Calculated properties

At the r2SCAN level, a neutral vacant Ga site (site 1 of 3) in Ga4CuPt3Ca2 (space group P-4m2) (30-atom simulation cell) shows an average outward relaxation of the first-neighbor shell around the defect of 0.022 angstrom and a maximum displacement of a host atom from its unrelaxed position of 0.085 angstrom.